Computed values

Crystal, Symmetry, Case, Theory, Remark, E_surf [J/m2]
SrGe2(11-20) surface, "P-3m1, trigonal", 4.1 Å film, RPBE+D3, doubtful: it includes the strain energy of another functional's geometry, 0.71
Ru2Co3Si5(110) surface, "P4/mmm, tetragonal", 6.1 Å film, SevenNet-0 (machine-learned potential), -, 0.78
GeSc2Te4(100) surface, "I-4m2, tetragonal", 5.9 Å film, DFT-LDA, doubtful: it includes the strain energy of another functional's geometry, 0.32
TiNbN2(001) surface, "I4_1/amd, tetragonal", 4.3 Å film, r²SCAN, -, 1.41
ordered W0.5Mo0.5Si2(100) surface, "C2/m, monoclinic", 8.1 Å film, GGA-PBE, -, 2.28
2H-GaSb(10-10) surface, -, 15.2 Å film, PET-OMAD-S (machine-learned potential), -, 0.45
delafossite LaCuO2, R-3m, "(10-10) surface, 6.7 Å film", MACE-MPA-0+D3(BJ) (machine-learned potential), -, 1.37
YPtGa, P-62m, "(10-10) surface, 18.9 Å film", SevenNet-l3i5 (machine-learned potential), -, 1.12
ordered Sn1.5Ge0.5C(11-20) surface, "P3m1, trigonal", 5.6 Å film, DFT-LDA, doubtful: it includes the strain energy of another functional's geometry, 0.83
Al2NP(11-20) surface, "R3m, rhombohedral", 5.2 Å film, GGA-PBEsol, -, 0.88
Sc2InAl3N6, P31m, "(10-10) surface, 14.8 Å film", PET-OMat-S (machine-learned potential), -, 1.27
LuF3(11-20) surface, "P-3m1, trigonal", 5.8 Å film, r²SCAN, -, 0.65